First-principles data

formula; symmetry; system; functional; result
ferroelectric lithium metatantalate; R3c; -1.2% biaxial strain in the (11-20) plane; PBEsol; "elastic strain energy 3.030 meV/atom; mean biaxial stress (tension positive) -3.740 GPa"
Sc5GaN6; P4/mmm; +1% biaxial strain in the (001) plane; PBEsol; "elastic strain energy 2.740 meV/atom; mean biaxial stress (tension positive) 4.084 GPa"
beta-GaAlO3; -; -2% biaxial strain in the (001) plane; PET-MAD-S 1.6 (machine-learned potential); "elastic strain energy 10.00 meV/atom; mean biaxial stress (tension positive) -8.237 GPa"
In2Ga3Sb5; Imm2; -3.6% uniaxial strain along [100], other dimensions held; PBEsol; "elastic strain energy 11.71 meV/atom; axial stress under uniaxial loading (tensile positive) -3.363 GPa"
Ni2GeSi; Pmc21; -3% biaxial strain in the (001) plane; PET-MAD-S 1.6 (machine-learned potential); "elastic strain energy 12.56 meV/atom; mean biaxial stress (tension positive) -5.442 GPa"
monoclinic LiNbO2S; Cc; +2.25% biaxial strain in the (001) plane, other dimensions held; SevenNet-0 (machine-learned potential); "elastic strain energy 6.213 meV/atom; mean biaxial stress (tension positive) 2.975 GPa"
WS2; -; sheet, +3% uniaxial strain along a shortest lattice vector; WC; "elastic strain energy 10.57 meV/atom; uniaxial stress (tension positive) 3.870 N/m"
WMoTe4; -; sheet, +1.6% biaxial strain in its plane; Stillinger-Weber (force field); "elastic strain energy 5.982 meV/atom; mean normal membrane stress (tension positive) 1.575 N/m"
rhombohedral ordered InP0.25As0.75; R3m; +1.5% biaxial strain in the (0001) plane; LAK; "elastic strain energy 4.254 meV/atom; mean biaxial stress (tension positive) 1.784 GPa"
orthorhombic SnSi2O6; C222; +4.5% biaxial strain in the (001) plane; PET-OMat-S (machine-learned potential); "elastic strain energy 18.12 meV/atom; mean biaxial stress (tension positive) 3.892 GPa"
LiCa4GaAs4; Cm; +0.8% uniaxial strain along [001]; PBE; "elastic strain energy 0.204 meV/atom; axial stress under uniaxial loading (tensile positive) 0.338 GPa"
orthorhombic LaBCO; Pmmm; -3% uniaxial strain along [001]; PBE; "elastic strain energy 5.360 meV/atom; axial stress under uniaxial loading (tensile positive) -4.006 GPa"
YGaN2; P3m1; +2.4% biaxial strain in the (0001) plane; PET-OMat-S (machine-learned potential); "elastic strain energy 6.762 meV/atom; mean biaxial stress (tension positive) 2.900 GPa"
rhombohedral Y2Sc3N5; R-3m; +1% biaxial strain in the (0001) plane, other dimensions held; LDA; "elastic strain energy 3.582 meV/atom; mean biaxial stress (tension positive) 4.843 GPa"
tetragonal YCd4PO4; P4/mmm; +0.8% biaxial strain in the (001) plane; CHGNet 0.3.0 (machine-learned potential); "elastic strain energy 1.260 meV/atom; mean biaxial stress (tension positive) 1.495 GPa"
monoclinic ordered Ge0.5Si2.5N4; Pm; +2% biaxial strain in the (001) plane, other dimensions held; GFN1-xTB (tight binding); "elastic strain energy 11.89 meV/atom; mean biaxial stress (tension positive) 7.910 GPa"